First-principles data

With GFN1-xTB (tight binding), we obtain for a two-dimensional (2D) nanosheet of Mo2SSe3 (+0.75% biaxial strain in its plane) a calculated Eg of 1.2 eV.
Calculations on LaPt2Si2 [No. 129] with PET-OMat-S (machine-learned potential) yield a cell volume per atom of 18 A^3/atom.
Calculations on TaW3 [No. 40] with optB88-vdW yield an E_form of 0.0 eV per atom.
With PBEsol+U, we obtain for MoNbO4 [Cmmm] a cell volume per atom of 11 A^3/atom.
With DFT (PBEsol), we obtain for Na2CoGaO4 [No. 12] (+1.6% uniaxial strain along [010]) a cell volume per atom of 10 A^3/atom.
With DFT (PBE), we obtain for W2BSi [No. 187] a density of states N(E) averaged over approximately EF ± 0.2 eV of 0.584 states/eV per atom and an average Fermi velocity of 3.823 10⁵ m/s.
With DFT (PBE), we obtain for Li2CdSiO4 [No. 20] (+1.5% uniaxial strain along [001]) a maximum distance from Cd to its first-shell neighbors of 2.236 Å and an average lateral strain of -0.509 %.
Calculations on Pb2MnFeO6 [P4/mmm] with r2SCAN meta-GGA yield a net spin moment of 0.7 μ_B/atom.
Calculations on CoSi [No. 59] with DFT (PBE) yield a DOS at EF of 0.598 states/eV per atom, an average Fermi velocity of 2.856 10⁵ m/s, a spin polarisation in the vicinity of the Fermi level of 13.11 % and a maximum site-projected spin moment of 0.401 μB.
With DFT (PBE), we obtain for Hf2MoMnAl2 [No. 38] an E_form of -0.3 eV per atom.
Calculations on ScYN2 [No. 123] (on the lattice of ScInN2) with DFT (PBEsol) (remark: doubtful) yield a density of states N(E) averaged over approximately EF ± 0.2 eV of 0.032 states/eV per atom.
With DFT-LDA, we obtain for TaTi2NbO8 [Pmmm] (remark: doubtful: it includes the strain energy of another functional's geometry) an E_form of -3.2 eV per atom.
With PBE0, we obtain for Al2AsSb [R3m] (+1% uniaxial strain along [11-20]) a calculated direct band gap of 1.660 eV.
With SevenNet-0 (machine-learned potential), we obtain for Co4AlSi [No. 187] a softest optical mode frequency at q = 0 (negative if unstable) of -157.6 cm-1.
Calculations on Al3InP4 [No. 215] (-0.5% biaxial strain in the (001) plane) with SevenNet-l3i5 (machine-learned potential) yield a softest optical mode frequency at q = 0 (negative if unstable) of 100.0 cm-1.
With DFT (PBEsol), we obtain for TiNiGe [No. 62] a cell volume per atom of 13 A^3/atom.